DFT results

We ran PBEsol ΔSCF on r2SCAN+rVV10 geometries on a surface Hf atom (bonded to 6 O, and to O of the adsorbate; 1.1 Å below the adsorbate-free surface's top heavy atom) beside intact adsorbed acetic acid on hydroxylated monoclinic HfO2(001), with 7.6 bridging OH per nm² (coverage 0.95 per nm²) (remark: its lab check passed, but had no case like this; its calibration, in a metal, may not carry over; at best metastable, as a reacted form is lower; less sure for a transition metal in a compound) and found that its BE(Hf 4f7/2) relative to E_vac of the surface prior to adsorption (single-line experimental calibration) is 21.07 eV.